AM05 gives fluorite-type CoSi2 an average DOS within approximately ±0.4 eV of the Fermi level of 0.346 states/eV per atom.
GGA-PBE gives a substitutional Sn impurity at the Ti site in HfTi2CN2 in #139 (1 in 10) an average DOS within approximately ±0.4 eV of the Fermi level of 0.346 states/eV per atom.
r²SCAN gives Ge2SiC in #156 an average DOS within approximately ±0.4 eV of the Fermi level of 0.130 states/eV per atom.
WC gives PbZn in #221 (remark: doubtful) an average DOS within approximately ±0.4 eV of the Fermi level of 0.452 states/eV per atom.
optB86b-vdW predicts that GeSi4C4Sn in #8 (remark: doubtful) has an average DOS within approximately ±0.4 eV of the Fermi level of 0.102 states/eV per atom.
GGA-PBE gives a substitutional Au impurity at the Co site (site 2 of 4) in Co7Fe in #123 (7.14% Au) an average DOS within approximately ±0.4 eV of the Fermi level of 1.121 states/eV per atom, a degree of spin polarisation around EF of -57.73 %, a total magnetization of the cell of 26.13 μB and a maximum spin magnetic moment on a single atom of 2.521 μB.
DFT-LDA gives a substitutional Nb impurity at the Ti site in TiZrNO in #160 (14.3% Nb) an average DOS within approximately ±0.4 eV of the Fermi level of 0.399 states/eV per atom.
rSCAN gives a substitutional Ni impurity at the Si site in tetragonal WSi2 (1 in 18) an average DOS within approximately ±0.4 eV of the Fermi level of 0.313 states/eV per atom.
r²SCAN+D3(BJ) gives a substitutional O impurity at the N site (next to 3 Hf and 3 Nb) in NbZr2Hf2N5 in #160 (1 in 20) an average DOS within approximately ±0.4 eV of the Fermi level of 0.298 states/eV per atom.
r²SCAN+D3(BJ) gives a substitutional Ga impurity at the In site in In2Ca in #194 (under -2.4% of biaxial strain in the (0001) plane, 25% Ga) an average DOS within approximately ±0.4 eV of the Fermi level of 0.138 states/eV per atom.
DFT-LDA gives SnZnAs2 in #160 an average DOS within approximately ±0.4 eV of the Fermi level of 0.105 states/eV per atom.
GGA-PBEsol gives Y2PBr3 in #123 (remark: doubtful) an average DOS within approximately ±0.4 eV of the Fermi level of 0.259 states/eV per atom.
revTPSS gives Bi substituting for Re in MoReS2Te2 in Imm2 (1 in 4) an average DOS within approximately ±0.4 eV of the Fermi level of 0.437 states/eV per atom.
r²SCAN gives Sb substituting for Sn (site 2 of 2) in Ag3Au3Sn2 in P-6m2 (1 in 6) (remark: doubtful) an average DOS within approximately ±0.4 eV of the Fermi level of 0.259 states/eV per atom.
rev-vdW-DF2 gives a substitutional Bi impurity at the Te site (next to 3 Mo) in MoTaSe2Te2 in #156 (under +1.2% of biaxial strain in the (0001) plane, 25% Bi) (remark: doubtful) an average DOS within approximately ±0.4 eV of the Fermi level of 0.604 states/eV per atom.
DFT-LDA gives neutral O in an interstitial position in In3Sb in #221 (32-atom cell) an average DOS within approximately ±0.4 eV of the Fermi level of 0.452 states/eV per atom.
AM05 predicts that Mo4GaS8 in F-43m (remark: doubtful) has an average DOS within approximately ±0.4 eV of the Fermi level of 0.371 states/eV per atom.
GGA-PBEsol predicts that BiSnFe6 in #187 has an average DOS within approximately ±0.4 eV of the Fermi level of 0.724 states/eV per atom, a degree of spin polarisation around EF of -14.65 % and a maximum spin magnetic moment on a single atom of 2.392 μB.
optB88-vdW gives Nb substituting for Ti in TiMoSe4 in P-6m2 (11.1% Nb) an average DOS within approximately ±0.4 eV of the Fermi level of 0.340 states/eV per atom.
r²SCAN predicts that a substitutional Cr impurity at the vanadium site in tetragonal rutile VO2 (12.5% Cr) has an average DOS within approximately ±0.4 eV of the Fermi level of 0.420 states/eV per atom, a degree of spin polarisation around EF of 99.16 %, a total magnetization of the cell of 9 μB and a maximum spin magnetic moment on a single atom of 2.709 μB.
r²SCAN gives a neutral Co-on-B antisite (site 2 of 2) in FeCoB2 in Pmn21 (32-atom cell) (remark: doubtful) an average DOS within approximately ±0.4 eV of the Fermi level of 0.524 states/eV per atom, a degree of spin polarisation around EF of -37.17 %, a total magnetization of the cell of 14.29 μB and a maximum spin magnetic moment on a single atom of 2.095 μB.
DFT-LDA gives the neutral Si vacancy (site 3 of 5) in NiCo4Si10 in #12 (45-atom cell) an average DOS within approximately ±0.4 eV of the Fermi level of 0.331 states/eV per atom.
GGA-PBEsol gives a substitutional Re impurity at the W site in W2B in #140 (under -2% of biaxial strain in the (001) plane, 6.25% Re) an average DOS within approximately ±0.4 eV of the Fermi level of 0.557 states/eV per atom.
SCAN gives TlLiGe in #186 an average DOS within approximately ±0.4 eV of the Fermi level of 0.176 states/eV per atom.